Formula; Symmetry; Method; Remark; Energy relative to the F-43m order [meV/atom]
TiFeCoSi; P4222; r2SCAN; doubtful: it includes the strain energy of another functional's geometry; 163.3
NbCoNiAl; P42/mmc; SevenNet-l3i5 (machine-learned potential); -; -6.781
LiZrPdAl; P4/nmm; PET-OMat-S (machine-learned potential); -; 170.8
LiZrNiIn; P4222, tetragonal; HSE06; doubtful: it includes the strain energy of another functional's geometry; 266.1
NaSrHfNbO6; P4/nmm; PBEsol; -; 20.29
TaNbWMo; P4222, tetragonal; TM; doubtful: it includes the strain energy of another functional's geometry; -1.552
ReNiSn; P4/nmm; PET-OMat-S (machine-learned potential); -; -66.87
TiPtGe; P42/mmc, tetragonal; PET-OMat-S (machine-learned potential); -; 269.6
PdAgZnAl; P4/nmm, tetragonal; HSEsol; doubtful: it includes the strain energy of another functional's geometry; -17.71
BaSrZrTaO6; P42/mmc, tetragonal; HISS+SOC; doubtful: it includes the strain energy of another functional's geometry; -2.524
Sc6AlGaO; P4/nmm, tetragonal; SCAN; doubtful: it includes the strain energy of another functional's geometry; -0.100
MgZrCoIn; P42/mmc; PET-OMat-S (machine-learned potential); -; 113.4
NiAuCuIn; P42/mmc; PET-OMat-S (machine-learned potential); -; -9.958
Fe7InCN; P4/nmm, tetragonal; r2SCAN; doubtful: it includes the strain energy of another functional's geometry; -4.040
HfCoPdIn; P42/mmc, tetragonal; r2SCAN; doubtful: it includes the strain energy of another functional's geometry; 0.006
WMnFeGa; P-43m, cubic; LDA; doubtful: it includes the strain energy of another functional's geometry; 29.02
MgTaRuCu; P42/mmc; PET-OMAD-S (machine-learned potential); -; 17.27
ZrNH; P4/nmm, tetragonal; RPA@r2SCAN; -; 207.4
TaCoSi; P4/nmm; RPA@r2SCAN; -; 541.5
HfPdAgAl; P-42m; optB86b-vdW; doubtful: it includes the strain energy of another functional's geometry; 1.983
SnSiO4; Pmma, orthorhombic; OFR2; -; 28.33
GdPdBi; P42/mmc, tetragonal; PET-OMat-S (machine-learned potential); -; 319.3
LiMgPdSn; P-42m, tetragonal; rev-vdW-DF2; doubtful: it includes the strain energy of another functional's geometry; 37.19
LiNbIrAl; P-43m; LDA; doubtful: it includes the strain energy of another functional's geometry; 312.0